Computed values

DFT-LDA run on Li3In (Fm-3m), on the lattice of Li3Cd finished: bulk elastic modulus = 37 GPa
SevenNet-0 (machine-learned potential) run on Pb2NbTaO6 (P4/mmm) finished: bulk elastic modulus = 163 GPa
DFT (PBEsol) run on CuNi (Pm-3m, No. 221) finished: bulk elastic modulus = 193 GPa
DFT (PBEsol) run on TiFe (Pm-3m, No. 221) finished: bulk elastic modulus = 210 GPa
PET-OMat-S (machine-learned potential) run on FeRuBi2O6 (R3, No. 146) finished: bulk elastic modulus = 104 GPa
DFT (PBEsol) run on γ-AlTi (P4/mmm, No. 123) finished: bulk elastic modulus = 121 GPa; vs lab value: AlTi (γ, P4/mmm): bulk modulus = 110 GPa (298 K)
PET-OMat-S (machine-learned potential) run on AlHf4N3 (P63/mmc, No. 194) finished: bulk elastic modulus = 189 GPa
PET-OMat-S (machine-learned potential) run on ordered Ta0.5Nb0.5Sb (Imm2, No. 44) finished: bulk elastic modulus = 131 GPa
optB88-vdW run on Ge2BiSbTe5 (R3m, No. 160) finished: bulk elastic modulus = 30 GPa
MACE-MPA-0 (machine-learned potential) run on Al2CoRu (P4/mmm, No. 123) finished: bulk elastic modulus = 185 GPa
rev-vdW-DF2 run on ordered AlP0.4As0.6 (R3m, No. 160) finished: bulk elastic modulus = 73 GPa
MACE-MPA-0 (machine-learned potential) run on AlGa2In2P5 (R3m, No. 160) finished: bulk elastic modulus = 76 GPa
r2SCAN meta-GGA run on InScY2N4 (P2/m, No. 10) finished: bulk elastic modulus = 180 GPa
DFT (PBE) run on 3R-InCuO2 finished: bulk elastic modulus = 120 GPa
EAM (force field) run on Al5CuMoW (P4/mmm, No. 123) finished: bulk elastic modulus = 91 GPa
DFT (PBE) run on Al3Ta (I4/mmm, No. 139), in the VAl3 lattice finished: bulk elastic modulus = 179 GPa